## MnLi$_3$H$_6$ (P2$_1$/c)
r²SCAN results
enthalpy of formation: -0.3 eV atom⁻¹

## CoAl$_2$ (I4/mmm, #139)
r²SCAN results
enthalpy of formation: -0.4 eV atom⁻¹

## Sr$_2$MnReO$_6$ double perovskite
r²SCAN results
enthalpy of formation: -2.5 eV atom⁻¹

## PtSn$_4$ (Ccce, #68)
PBE results
enthalpy of formation: -0.3 eV atom⁻¹

## Rb$_3$AuSn$_2$O$_3$ (P$\bar{3}$m1, #164)
vdW-DF3-opt2 results
enthalpy of formation: -1.3 eV atom⁻¹

## CaZn (Pm-3m)
r²SCAN results
enthalpy of formation: -0.2 eV atom⁻¹

## K2BeAs2 (C2/c)
HSEsol results
enthalpy of formation: -0.4 eV atom⁻¹

## HgMnS$_2$ (I$\bar{4}$2d, #122)
r²SCAN+rVV10 results
enthalpy of formation: -0.6 eV atom⁻¹

## SrNbN2 (R-3m), no spin
PBE results
enthalpy of formation: -0.9 eV atom⁻¹

## NaLuO$_2$ (C2/m, #12)
r²SCAN results
enthalpy of formation: -3.1 eV atom⁻¹

## Li$_5$Sn (Cmcm, #63)
r²SCAN results
enthalpy of formation: -0.3 eV atom⁻¹

## InSe (indium monoselenide) (C2/m, #12)
vdW-DF3-opt2 results
enthalpy of formation: -0.5 eV atom⁻¹
observed: InSe (phase not stated): formation enthalpy = -28.2 kcal/mol (298 K, combustion calorimetry)